Computed values

In₂O₃ with an amorphous structure, In atom (bonded to 6 O; 3.50 Å from the defect) at an O vacancy holding one H (charge -1; as H on metal; the missing O was bonded to 4 In; nearest metals In at 1.9 Å, In at 2.2 Å, In at 2.4 Å, In at 2.4 Å and In at 3.4 Å) by LAK on r2SCAN geometries (remark: such values missed their lab check, which had only other elements; a learned potential made the glass; it may ionize in a larger cell; metals trap two of the electrons, and in HSE06 such forms are almost never as stable as charge +1; includes a lasting rearrangement of the glass) -> C_Q(¹¹⁵In) -214 MHz
amorphous In-Ga-O with In:Ga = 3:1, In atom (bonded to 6 O at 2.04 to 2.33 Å), defect-free, quenched sample 6 by r²SCAN (remark: such values missed their lab check, which had only other elements; a learned potential made the glass; the sign means little, as η is near 1) -> C_Q(¹¹⁵In) 240 MHz, η_Q 0.96